{"compound": "OH-terminated α-cristobalite SiO2(101) bearing 4.9 single Si–OH groups per square nanometer", "system": "C atom (in C5H14OSbSiTe; bonded to 3 H and C) of the adsorbed product of the step O-Sb(OEt)2* + Te(SiMe3)2 → O-Sb(OEt)(Te(SiMe3))* + SiMe3(OEt) (earlier: Sb(OEt)3 binds at O-H and loses OEt as EtOH), adsorption density 0.61 nm⁻²", "method": "PBEsol ΔSCF on r2SCAN+rVV10 geometries", "remark": "its lab check passed, but had no case like this; the product may have lower forms; less sure, as electrons probably drifted into a level that the hole pulls down", "EB(C 1s) (adsorbate-free surface E_vac = 0, calibrated to one experimental line) [eV]": 290.27}